DFT results

crystal	space group	functional	remark	calculated electronic band gap [eV]
FeNi<sub>2</sub>V	P4/mmm	TPSS	doubtful	0.00